Calculated properties

We ran r²SCAN+rVV10 on polar o-HfO₂ with 3.12% of the cations replaced by Mg and 1.56% of the O sites left vacant as compensation ((001) film, ε_xx = ε_yy = -2%, single SQS cell (Hf₃₁MgO₆₃)) and found that its effective coordination number (ECN) of Mg is 5.7, its mean bond length at Mg sites is 2.090 Å, its effective coordination number (ECN) of Hf is 6.7, its mean bond length at Hf sites is 2.112 Å, its effective coordination number (ECN) of O is 3.4 and its mean bond length at O sites is 2.110 Å.
We ran r²SCAN+rVV10 on tetragonal P42/nmc Hf₀.₅Zr₀.₅O₂ with Mg substituting 3.12% of the cation sites and charge-compensating vacancies on 1.56% of the O sites (ε_xx = ε_yy = -1% referred to the polar phase's (111) plane, this phase's own lowest-energy orientation, one SQS realization, Zr₁₆Hf₁₅MgO₆₃) (remark: the tetragonal cell is distorted, and is tetragonal only on average) and found that its effective coordination number (ECN) of Mg is 4.8, its mean bond length at Mg sites is 2.060 Å, its effective coordination number (ECN) of Hf is 6.6, its mean bond length at Hf sites is 2.128 Å, its effective coordination number (ECN) of Zr is 6.7 and its mean bond length at Zr sites is 2.150 Å.